DFT results

niobium tantalum silicide (NbTa2Si6) in C222 by rev-vdW-DF2 (remark: doubtful: it includes the strain energy of another functional's geometry) -> enthalpy of formation -0.5 eV atom⁻¹
Na2SnCAsO7 in P21/m by LAK (remark: doubtful: it includes the strain energy of another functional's geometry) -> enthalpy of formation -1.7 eV atom⁻¹